## rhombohedral ScInN2 in R-3m, rhombohedral
WC results
computed largest gap near EF: 1.829 eV
computed gap between the highest occupied and lowest unoccupied levels: 1.829 eV

## cubic ZrN, neutral hydrogen interstitial (H_i), 54-atom cell, Zr-rich
PBE results
remark: doubtful
E_form: 1.56 eV

## NbWS4 in P-6m2, Cl substituting for S (next to 3 Nb), 25% Cl
PBE+D3(BJ) results
a: 3.195 angstrom
length of lattice vector c: 12.27 angstrom
avg. dopant–NN distance (3 neighbors): 2.506 angstrom
per-atom volume change ΔV/V0: 0.511 %

## Co4HfZrSi4 in Cmmm
PBEsol results
a: 5.228 angstrom
cell length b: 9.552 angstrom
length of lattice vector c: 5.228 angstrom
mass density: 7.858 g/cc
mean NN distance: 2.346 angstrom
average bond length from Co to its 4 closest atoms: 2.217 angstrom

## La2Ni2I in P-6m2, (11-20) surface, 6.1 Å film
PBEsol results
mean NN distance: 2.750 angstrom
slab thickness between the outermost nuclei: 4.225 angstrom
separation of the closest pair of atoms: 2.300 angstrom

## CaBi2 in Cmcm, (001) surface, 4.5 Å film
PBEsol+D3(BJ) results
remark: doubtful
density of states within about 0.2 eV of the Fermi energy: 0.884 states/eV per atom

## β-Ga2O3 in C2/m, monoclinic, (1 0 0) face, 17.9 Å film
HSE06@PBE results
computed electronic band gap: 3.98 eV
lab value: bulk Ga2O3 (β, C2/m): optical gap 4.7 eV (single crystal, (100) face, UV transmission)

## orthorhombic FeNbO4 in Cmmm, orthorhombic, neutral missing niobium atom (v_Nb), 36-atom cell
PBE results
remark: doubtful
total spin moment per cell: 0.001 Bohr magnetons
largest atomic spin magnetic moment: 3.841 Bohr magnetons